Simulation summary

Hg1 Pb1 Se1 Te1 in P3m1 was studied in PBEsol (remark: without LO-TO splitting), where its maximum zone-center phonon frequency (no LO-TO splitting) equals 145 cm^-1.

Within TPSS, N8 Si3 Zr3 in R3 ((0001) biaxial strain, ε = -4.5%) is found to have a me* of 1.56 m₀.

C10 Ge1 Si8 Sn1 in R3m was studied in PET-MAD-S 1.6 (machine-learned potential), where its bulk elastic modulus equals 197 GPa.

Within LDA, Fe1 S2 Se2 Zr2 in Cm ((001) biaxial strain, ε = +1%) is found to have a maximum local spin moment of 2.438 Bohr magnetons.

Within PBE, rock-salt NaCl is found to have a hole effective mass mh* harmonically averaged over directions of 1.367 m₀.

Within PBE, Ga1 N5 Sc3 Y1 in R3m (lattice fixed to that of YSc3InN5) is found to have a hole effective mass mh* harmonically averaged over directions of 0.592 m₀.

Cl1 K4 P1 in R-3m was studied in PBEsol, where its cell parameter a equals 5.524 Å, its unit-cell edge length c equals 25.40 Å, its D_calc equals 1.653 g/cm³ and its mean NN distance equals 3.174 Å.

Within PBEsol, monoclinic HfO2 in P21/c is found to have a smallest separation between any hafnium atom and another atom of 2.048 Å.

Within r²SCAN, C1 Hf1 N1 Nb1 in R3m (+3% uniaxial strain parallel to [1-100]) is found to have a theoretical electronic band gap of 0.00 eV.

Within HSE06, CuAu-type copper indium selenide is found to have a theoretical electronic band gap of 0.58 eV. In experiments on CuInSe2 (chalcopyrite, I-42d), the band gap is 1.02 eV (approximate).

Within r2SCAN+rVV10, RhIrAl2 in P4/mmm is found to have a DOS near EF (about ±0.2 eV) of 0.254 states/eV per atom and an average Fermi velocity of 4.624 10⁵ m/s.

Within SevenNet-l3i5 (machine-learned potential), MgHgZnS3 in P3m1 is found to have a volume of 18.8 Å^3/atom.